formula	symmetry	method	shear modulus [GPa]	elastic modulus [GPa]
Sc4SbSeBr4	P-3m1, no. 164	r²SCAN	11	29
NdGdO3	Pna21	r²SCAN	58	153
(SF3)(BF4) (trifluorosulfonium tetrafluoroborate)	Pnma, no. 62	r²SCAN	5	13
Ti6NbCN6	R3m, no. 160	r²SCAN	196	480
SrCoSiH	P4/nmm, no. 129	r²SCAN	47	115
Ba2PdCu	P63/mmc	r2SCAN+rVV10	7	18
LuHfPO2	P3m1, no. 156	r2SCAN+rVV10	95	239
CaZnSiH	P4/nmm	r²SCAN	33	81
LiVO3 (lithium metavanadate)	P21/c, no. 14	r²SCAN	24	62
In6GaSnO12	R-3, no. 148	r²SCAN	61	162
LiAl3	R-3m, no. 166	PBEsol	26	69
HfSnSe4	P4122, no. 91	r²SCAN	23	58
GaAlSe3	Cc	r2SCAN+rVV10	25	61
Lu2O2Se (lutetium oxyselenide)	P63/mmc, no. 194	r2SCAN+rVV10	72	183
KSrCu2Sb2	P-3m1	r2SCAN+rVV10	25	62
Cs2Ag2Cu2TaVTe8	P21	r2SCAN+rVV10	10	25
FePt2SbO8	Imm2, no. 44	r2SCAN+U	92	245
Pt2AlO6	P42/mnm, no. 136	r²SCAN	112	292
CuIn4Se6	P1, no. 1	r²SCAN	14	36
Na2SnS3	C2/m, no. 12	r²SCAN	30	73
TiGeO4	Pmmm	r²SCAN	130	330
ThCu2P2	P-3m1, no. 164	r2SCAN+rVV10	40	108
Zr2O3 (zirconium sesquioxide)	Pmc21, no. 26	PBEsol	131	333
MgCd3Sb2As6	P1, no. 1	r2SCAN+rVV10	20	52
AgScSe2	P-3m1, no. 164	r²SCAN	22	59
Mo9Si7	I-42m, no. 121	r²SCAN	115	297
Ir4BeSi2	Pnma	r²SCAN	108	285
Ta3V2WC	Fd-3m, no. 227	PBEsol	116	301
LuOsSi3	I4mm, no. 107	r²SCAN	52	138
CuAu-ordered GaAlAs2	P-4m2	r²SCAN	46	115
CoRuP2	Pmn21	r²SCAN	107	274
RbMgBO3	P213, no. 198	r²SCAN	27	71